Calculated properties

According to DD-r²SCAN, La on Zr's site next to Ta on Zr's site in monoclinic ZrO2 (P21/c) (in its lowest form at each charge) (remark: not checked against measurements) has a lowest eigenvalue of the elastic dipole tensor in charge state 0 (positive for lattice expansion) of 6.2 eV, a middle principal value of the elastic dipole tensor P_ij at q = 0 (positive = expands the crystal) of 13.6 eV and an elastic dipole tensor, max. principal value (q = 0, > 0 for expansion) of 17.0 eV.

According to r²SCAN-D4/SMD//B3LYP-D4, aqueous hydrolysis of the B-N bond in the boron nitride cluster model B(NH2)(OH)-NHB(NH2)2 (in neat water with 3 additional explicit waters, associative route) (remark: this method missed its lab check; the change with temperature is unreliable) has a base-10 logarithm of the per-bond Eyring rate (s⁻¹) in neat water at 80 °C of 1.2 and a base-10 logarithm of the per-bond Eyring rate (s⁻¹) in neat water at 160 °C of 1.7.